PbBa [No. 19] by PBE → density 6.92 g/cm3, energy relative to competing phases 44 meV atom⁻¹, energy of cohesion 2.97 eV/atom, DOS at the Fermi level 0.06 per eV per atom
AlMgTlF6 [No. 74] by PBE → calculated bandgap energy 5.5 eV
Sc3KO5 [No. 155] by PBE → density 3.44 g/cm3, energy relative to competing phases 43 meV atom⁻¹, energy of cohesion 6.35 eV/atom
V2Cr3O10 [No. 136] by r2SCAN+U → E_f -2.3 eV/atom
HfOS [P213] by r²SCAN → density 8.21 g/cm3, energy relative to competing phases -4 meV atom⁻¹, energy of cohesion 6.86 eV/atom
V3NbO6 [No. 4] by r2SCAN+U → max. atomic moment 1.95 Bohr magnetons, magnetization 0.00 T, energy gain of the FM state over the most stable alternative spin configuration -102 meV per magnetic atom
Ba5Sb3 [No. 193] by r²SCAN → magnetic moment per atom 0.1 μB per atom
CsHTeO3 [No. 1] by r2SCANh → volume per atom 20 A^3/atom
NaSiH2 [No. 164] by r²SCAN → E_f -0.1 eV/atom
OsRuTe4 [No. 14] by r²SCAN → calculated bandgap energy 0.1 eV
PtSi3P2 [No. 1] by r²SCAN → volume per atom 17 A^3/atom
CaLaV2O6 [P-1] by r2SCAN+U → magnetic moment per atom 0.0 μB per atom
Co4MnMg [No. 216] by PBE → volume per atom 13 A^3/atom
RhMnO3 [No. 33] by r2SCAN+U (remark: the magnetic order is undecided) → magnetic moment per atom 0.8 μB per atom
NiBaSi2O6 [No. 139] by r2SCAN+U → E_f -2.8 eV/atom
IrKB [No. 194] by r²SCAN → E_f -0.1 eV/atom
trisodium phosphate [No. 186] by a learned potential, on a structure that the potential relaxed and DFT didn't → mean atomic volume of the structure optimised with a machine-learned potential and not with DFT 13.50 A^3/atom, energy of formation ΔEf from a machine-learned interatomic potential at the geometry optimized with that potential rather than DFT -2.444 eV/atom, energy relative to competing phases from a machine-learning potential, on a geometry optimized with the potential but not with DFT 34 meV atom⁻¹ [experiment: Na3PO4 (tetragonal, P-421c): formation enthalpy -1917 kJ/mol (298 K)]
Zn3MoN4 [Pmn21] by r2SCAN+D4 → magnetic moment per atom 0.0 μB per atom
Al3Ni2La [No. 63] by PBE → shear modulus μ 54.7 GPa, Young's modulus 138 GPa
aluminum niobate [No. 63] by r2SCAN+rVV10 → E_f -3.0 eV/atom
KTiF4 [Immm] by r2SCAN+U → density 2.60 g/cm3, energy relative to competing phases 44 meV atom⁻¹
iron mononitride [No. 221] by r²SCAN → magnetic moment per atom 1.1 μB per atom
SrIF [P4/nmm] by r2SCAN+U ΔSCF, scaled to measurement → estimated energy of the first 4f–5d absorption band of Eu²⁺ 3.02 eV
V2ScK3O8 [No. 164] by r²SCAN → density 3.06 g/cm3, energy relative to competing phases -32 meV atom⁻¹, energy of cohesion 5.55 eV/atom